Calculated properties

[r²SCAN+SOC] Nb₄AuZnC₂ (space group P-6m2, hexagonal), neutral Vac_Nb defect (site 2 of 2), 32-atom cell: mean density of states in a window of roughly ±0.4 eV centred on E_F = 0.499 states/eV per atom
[HSE06] NiPtBi₂O₈ (space group P2/m, monoclinic), Sb_Bi defect, 1 in 4 (remark: doubtful: it includes the strain energy of another functional's geometry): substitutional energy = -2.49 eV